Calculated properties

Task: estimate the r2SCAN result for a defect pair of a vacancy on the O sublattice and P on the Si site (VO–PSi) in alpha-quartz silicon dioxide (charge state +1, C1 symmetry).
Answer: ⟨d(P–O)⟩ over 3 O neighbors of the defect P 1.555 Å and total spin magnetic moment 0 μB